Formula	Space group	Theory	Result
Cr3Sn2Se6	C2/m	DFT-r2SCAN	shortest Cr–Se bond length 2.57 angstrom; shortest Sn–Se bond length 2.91 angstrom
AgTi4S8	C2/m	DFT-r2SCAN	shortest Ti–S bond length 2.41 angstrom; shortest Ag–S bond length 2.65 angstrom
Na2HP3O9	P-1	DFT-r2SCAN	shortest H–O bond length 1.07 angstrom; shortest P–O bond length 1.48 angstrom; shortest Na–O bond length 2.31 angstrom
CsBa(O2)2	I41/amd	DFT-r2SCAN	nearest-neighbour spacing d(O–O) 1.38 angstrom; shortest Ba–O bond length 2.59 angstrom; shortest Cs–O bond length 3.03 angstrom
Ni3Ga	Pm-3m	DFT-r2SCAN	shortest Ni–Ga bond length 2.50 angstrom; nearest-neighbour spacing d(Ni–Ni) 2.50 angstrom
Ba2PdPH	P2_1/m	r²SCAN+rVV10	shortest Pd–H bond length 1.75 angstrom; shortest Pd–P bond length 2.58 angstrom; shortest Ba–H bond length 2.69 angstrom
Ca6Mg2P	Fm-3m	DFT-r2SCAN	shortest Ca–P bond length 2.75 angstrom; shortest Ca–Mg bond length 3.84 angstrom
Ba2NdIrO6	Fm-3m	DFT-r2SCAN	shortest Ir–O bond length 1.96 angstrom; shortest Nd–O bond length 2.30 angstrom; shortest Ba–O bond length 3.02 angstrom